Calculated properties

- HfNbMo2N4 (space group P3m1): SevenNet-l3i5 (machine-learned potential) (remark: without LO-TO splitting) ω_max(Γ) 651 cm^-1
- Co2PbSn3 (space group Fmm2, no. 42), P = 6 GPa: r²SCAN (remark: without LO-TO splitting) ω_max(Γ) 235 cm^-1
- B4GaP5 (space group R3m, no. 160): PET-OMat-S (machine-learned potential) (remark: without LO-TO splitting) ω_max(Γ) 781 cm^-1
- AlAu2Cd (space group P4/mmm, no. 123): HSE (remark: without LO-TO splitting) ω_max(Γ) 167 cm^-1
- Cl6LiRbSn (space group P312, no. 149): PET-OMat-S+D3(BJ) (machine-learned potential) (remark: without LO-TO splitting) ω_max(Γ) 313 cm^-1
- IrNi (space group Pm-3m, no. 221): MACE-MPA-0 (machine-learned potential) (remark: without LO-TO splitting) ω_max(Γ) 209 cm^-1
- Ba2O5Tl2 (space group Ima2, no. 46), -2.4% (001) biaxial strain: GGA-PBEsol (remark: without LO-TO splitting) ω_max(Γ) 566 cm^-1
- MoB3 (space group R-3m), +2.4% biaxial strain in the (0001) plane: HSE12s (remark: without LO-TO splitting) ω_max(Γ) 898 cm^-1
- ThSi2-type Si2Y (space group I41/amd, no. 141), +3% (110) biaxial strain: optB88-vdW (remark: without LO-TO splitting) ω_max(Γ) 370 cm^-1
- RuPdP (space group F-43m): SOGGA (remark: without LO-TO splitting) ω_max(Γ) 344 cm^-1
- RuNi2Ag (space group R-3m), on the lattice of CoNi2Ag: GGA-PBEsol (remark: without LO-TO splitting) ω_max(Γ) 295 cm^-1
- GaSe3Sn (space group P-31m, no. 162), -0.75% (0001) biaxial strain: r2SCAN+D3(BJ) (remark: without LO-TO splitting) ω_max(Γ) 246 cm^-1
- TiRhCu (space group C2/c): r²SCAN (remark: without LO-TO splitting) ω_max(Γ) 285 cm^-1
- Cd2NaP2Rb (space group P4mm, no. 99): r²SCAN (remark: without LO-TO splitting) ω_max(Γ) 258 cm^-1
- CaO2 (space group Immm, no. 71), P = 2.5 GPa: GGA-PBEsol (remark: without LO-TO splitting) ω_max(Γ) 919 cm^-1
- CuFr5O2S (space group P4/mmm, no. 123): GGA-PBEsol (remark: without LO-TO splitting) ω_max(Γ) 613 cm^-1